Calculated properties

We ran MACE-MPA-0 (machine-learned potential) on Cu5NiSb2 (I4/mmm) and found that its formation energy from the elements is 0.06 eV per atom.
When the point defect V_Rh^{0} in LaHfRh2 (P4/mmm, no. 123) (32-atom simulation cell, with respect to the elemental phases) is calculated with PBEsol, the energy of formation is 1.89 eV.
We ran PBEsol on the point defect V_Ni^{0} (next to 8 Ni and 4 Sb) in Ni6InSb (P4/mmm, no. 123) (32-atom simulation cell, with respect to the elemental phases) and found that its energy of formation is 0.94 eV.
We ran r2SCAN+D3(BJ)-ATM on La2Zr2O5Te2 (I4/mmm, no. 139) and found that its electron effective mass m* is 0.80 m0.
When the point defect Ta_i^{0} in TaNbSi3C5 (P3m1, no. 156) (40-atom host supercell) is calculated with PBEsol, the DOS near E_F (about ±0.4 eV) is 0.325 states/eV per atom.
We ran WC on the point defect Ge_Sb in double perovskite Ba2ScSbO6 (substitution level 1/4) (remark: doubtful) and found that its total spin magnetic moment of the cell is 0.255 μ_B and its largest atomic spin magnetic moment is 0.022 μ_B.
When the (0001) Cu3In2 surface (P-3m1, no. 164) (16.1 Å thick) is calculated with HSE06, the computed band gap is 0.00 eV.
We ran r2SCAN on the (001) La3Au2Si4 surface (C2/m, no. 12) (8.3 Å thick) and found that its avg. NN distance r_NN is 2.672 angstrom, its film thickness measured between the outermost atomic centers is 6.220 angstrom and its minimum atomic pair distance r_min is 2.444 angstrom.